Q: What does r2SCAN+rVV10 give for the (100) surface of AgNiO2 (space group C2/m) (15.6 Å film) (remark: doubtful: it includes the strain energy of another functional's geometry)?
A: The E_surf is 0.1 J/m2.

Task: estimate the SevenNet-l3i5 (machine-learned potential) result for ThNiPb(110) (space group F-43m) (9.3 Å film).
Answer: E_surf 1.0 J/m2